Simulation summary

With DFT (PBEsol), we obtain for Ni9Fe2Mn [Cmmm, no. 65] (-1.5% (100) biaxial strain) a lattice constant a of 5.001 Å, a lattice constant b of 14.61 Å, a c of 3.445 Å, a ρ of 9.167 g cm⁻³, an average nearest-neighbor distance of 2.425 Å and a shortest Ni–neighbor distance in the first coordination shell of 2.421 Å. Calculations on Al2NP [Cm] with DFT (PBEsol) yield a formation energy per atom of -0.76 eV per atom. With r2SCAN meta-GGA, we obtain for Ti2ZrPb3O9 [Pmm2, no. 25] (+2% biaxial (001) strain at constant perpendicular cell length) (remark: doubtful) an effective mass of electrons of 1.31 m₀. Calculations on ordered Sn0.5Ge0.5O [Cm, no. 8] with rev-vdW-DF2 yield a volume per atom of 16.6 Å3/atom.